With LAK on r²SCAN geometries, we obtain for a Ga atom (bonded to 4 O; 3.99 Å from the defect) at interstitial H (charge +1; as a hydroxyl; nearest metals Ga at 2.4 Å, Ga at 2.6 Å, Zn at 2.7 Å, Zn at 2.9 Å and In at 3.2 Å) in reduced-density amorphous InGaZnO4 (ρ = 4.75 g cm⁻³) (remark: such values missed their lab check; a learned potential made the glass; the sign means little, as η is near 1) a quadrupole coupling C_Q of ⁷¹Ga of 13.6 MHz.